Computed values

BaTeF6 [P212121, no. 19] by r2SCAN -> formation energy per atom -3.00 eV atom⁻¹
SrB3C3 clathrate by r2SCAN -> bulk modulus 231 GPa
NaMoO2(BrO4) [P21212] by r2SCAN+rVV10 -> cell volume per atom 13.3 Å³ per atom
NaLiMgSiS4 [Pc] by HSE06 -> calculated smallest valence-to-conduction band separation at the same k-point 4.70 eV
InIr6HfB [P4/mmm, no. 123] by r2SCAN -> cell volume per atom 14.5 Å³ per atom
ZnB4N4 [P-3m1] by r2SCAN+rVV10 -> net magnetization 0.00 Bohr magnetons per atom
MgZn5Be4S10 [Cm] by r2SCAN -> cell volume per atom 17.6 Å³ per atom
AuSi2P3 [Cc, no. 9] by r2SCAN+rVV10 -> elastic shear modulus 54 GPa, elastic modulus 138 GPa
Sr3PbTe4 [Pm-3m], (110) surface by r2SCAN+rVV10 -> surface energy γ 0.56 J m⁻²
NaSi3As [R3m] by HSE06 -> calculated smallest valence-to-conduction band separation at the same k-point 1.27 eV
W3TiO8 [P63mc, no. 186] by r2SCANh -> cell volume per atom 11.4 Å³ per atom
RbNaAl2(CN2)4 [P21212] by r2SCAN -> D_calc 2.78 g cm⁻³, E_hull (compound itself excluded from the hull) 40 meV per atom, cohesive energy of the solid 5.43 eV atom⁻¹